First-principles data

Within HSE06 with spin–orbit coupling, holes in the valence band of La3AgSnS7 (P6_3) is found to have a Seebeck coefficient (1e+18 cm⁻³ doping, 900 K) of 713 μV K⁻¹, a Seebeck coefficient (1e+19 cm⁻³ doping, 900 K) of 515 μV K⁻¹, a Seebeck coefficient (1e+20 cm⁻³ doping, 900 K) of 318 μV K⁻¹ and a Seebeck coefficient (1e+21 cm⁻³ doping, 900 K) of 132 μV K⁻¹.

Bi3InSe6 (R3m) was studied in r2SCAN, where its n (E ⊥ c) equals 3.944 and its refractive index nc (E ∥ c) equals 3.247.

L12 TiIr3 (Pm-3m) was studied in PBEsol with spin–orbit coupling, where its SC gap equals 0.031 meV, its London magnetic penetration depth equals 41 nm, its superconducting coherence length equals 2500 nm, its γ (with electron-phonon mass enhancement) equals 9.0 mJ/(K² mol of formula units), its Fermi-level density of states g(EF) summed over spin equals 0.69 per eV per atom and its Drude plasma frequency equals 5.6 eV.

Holes in the valence band of Ca2PtO4 (Pbam) was studied in r2SCAN with spin–orbit coupling (remark: The undoped crystal's own electrons and holes change the coefficient by 10 μV/K or more up to 10¹⁸ per cm³ at 900 K, and the second set's often at heavier doping and lower temperature too. Those values hang on the gap, and on giving electrons and holes the same relaxation time. r2SCAN usually makes a gap too narrow. HSE06 gives these bands a gap of 2.85 eV), where its Seebeck coefficient (1e+18 cm⁻³ doping, 300 K) equals 656 μV K⁻¹, its Seebeck coefficient (1e+19 cm⁻³ doping, 300 K) equals 458 μV K⁻¹, its Seebeck coefficient (1e+20 cm⁻³ doping, 300 K) equals 264 μV K⁻¹ and its Seebeck coefficient (1e+21 cm⁻³ doping, 300 K) equals 102 μV K⁻¹.

Within r2SCAN+rVV10, B2S3 (P2_1/c) (remark: without LO-TO splitting) is found to have a maximum zone-center phonon frequency (no LO-TO splitting) of 1041 cm⁻¹.

Within r2SCAN, KCrS2 (R-3m) (at 600 K) is found to have a percentage ratio of third-order to harmonic forces under classical thermal sampling of 24, a 4ph percentage of the scattering rate of heat-carrying modes of 16 and an off-diagonal contribution to lattice thermal conductivity in percent of 4.

Holes in the valence band of half-Heusler ScNiSb was studied in HSE06 with spin–orbit coupling, where its Seebeck coefficient (1e+18 cm⁻³ doping, 900 K) equals 29 μV K⁻¹, its Seebeck coefficient (1e+19 cm⁻³ doping, 900 K) equals 103 μV K⁻¹, its Seebeck coefficient (1e+20 cm⁻³ doping, 900 K) equals 212 μV K⁻¹ and its Seebeck coefficient (1e+21 cm⁻³ doping, 900 K) equals 84 μV K⁻¹.

C15 HfNi2 (Fd-3m) was studied in r2SCAN, where its one-dimensional r.m.s. amplitude of vibration of hafnium atoms at 298 K equals 0.118 Å and its one-dimensional r.m.s. amplitude of vibration of nickel atoms at 298 K equals 0.075 Å.

Dy2S3 (Pnma) (at 600 K) was studied in r2SCAN, where its κL ∥ a (within one 100 nm grain) equals 1.3 W m-1 K-1, its lattice contribution to the thermal conductivity along b within one grain of size 100 nm equals 1.8 W m-1 K-1 and its grain-interior phonon thermal conductivity parallel to c at 100 nm grain size equals 1.2 W m-1 K-1.

Within r2SCAN with spin–orbit coupling, conduction electrons in Cs2ZrO3 (Cmcm) is found to have a Seebeck coefficient (1e+18 cm⁻³ doping, 600 K) of -610 μV K⁻¹, a Seebeck coefficient (1e+19 cm⁻³ doping, 600 K) of -413 μV K⁻¹, a Seebeck coefficient (1e+20 cm⁻³ doping, 600 K) of -225 μV K⁻¹ and a Seebeck coefficient (1e+21 cm⁻³ doping, 600 K) of -77 μV K⁻¹.

ZnAl2Te3Se (P1) was studied in HSE06, where its electronic part of the relative permittivity (εel) equals 6.81, its refractive index (RI) equals 2.61, its linear birefringence equals 0.040, its normal-incidence reflectance below the band gap equals 0.199 and its electronic part of the polarisability (αel) equals 31.7 Å³ per formula unit.

Within r2SCAN with spin–orbit coupling, holes in the valence band of ordered ZnSn0.5Si0.5N2 (I-4) is found to have a Seebeck coefficient (1e+18 cm⁻³ doping, 300 K) of 678 μV K⁻¹, a Seebeck coefficient (1e+19 cm⁻³ doping, 300 K) of 481 μV K⁻¹, a Seebeck coefficient (1e+20 cm⁻³ doping, 300 K) of 293 μV K⁻¹ and a Seebeck coefficient (1e+21 cm⁻³ doping, 300 K) of 149 μV K⁻¹.

Ti2Pt2GaSb (I-42d) was studied in r2SCAN with spin–orbit coupling (remark: The undoped crystal's own electrons and holes change the coefficient by 10 μV/K or more up to 10¹⁸ per cm³ at 600 K and up to 10¹⁹ at 900 K, and the second set's often at heavier doping and lower temperature too. Those values hang on the gap, and on giving electrons and holes the same relaxation time. HSE06 gives these bands a gap of 1.34 eV), where its Sa (undoped, 600 K) equals -273 μV K⁻¹, its Sa (undoped, 900 K) equals -150 μV K⁻¹, its intrinsic Seebeck coefficient along the c axis at 600 K equals 145 μV K⁻¹ and its intrinsic Seebeck coefficient along the c axis at 900 K equals 150 μV K⁻¹.

Within r2SCAN with spin–orbit coupling, conduction electrons in Sr4Bi2O (I4mm) (remark: The undoped crystal's own electrons and holes change the coefficient by 10 μV/K or more up to 10¹⁸ per cm³ at 900 K, and the second set's often at heavier doping and lower temperature too. Those values hang on the gap, and on giving electrons and holes the same relaxation time. r2SCAN usually makes a gap too narrow. HSE06 gives these bands a gap of 0.88 eV) is found to have a Seebeck coefficient (1e+18 cm⁻³ doping, 900 K) of -436 μV K⁻¹, a Seebeck coefficient (1e+19 cm⁻³ doping, 900 K) of -316 μV K⁻¹ and a Seebeck coefficient (1e+20 cm⁻³ doping, 900 K) of -157 μV K⁻¹.

Within r2SCAN+rVV10 and r2SCAN, CaGeTe2 (Pm) is found to have a 44 component of the elastic stiffness tensor in Voigt notation of 10.7 GPa, a 55 component of the elastic stiffness tensor in Voigt notation of 10.3 GPa, a 66 component of the elastic stiffness tensor in Voigt notation of 35.2 GPa, a 15 component of the elastic stiffness tensor in Voigt notation of 1.2 GPa, a 25 component of the elastic stiffness tensor in Voigt notation of 1.0 GPa and a 35 component of the elastic stiffness tensor in Voigt notation of -0.6 GPa.

Within r2SCAN with spin–orbit coupling, conduction electrons in xenotime YPO4 (I4_1/amd) is found to have a Seebeck coefficient (1e+18 cm⁻³ doping, 600 K) of -774 μV K⁻¹, a Seebeck coefficient (1e+19 cm⁻³ doping, 600 K) of -576 μV K⁻¹, a Seebeck coefficient (1e+20 cm⁻³ doping, 600 K) of -378 μV K⁻¹ and a Seebeck coefficient (1e+21 cm⁻³ doping, 600 K) of -189 μV K⁻¹.